We ran HSE06 hybrid DFT on La4Cs4SeS3Te4 (R3m) and found that its volume per atom is 38.3 Å³/atom.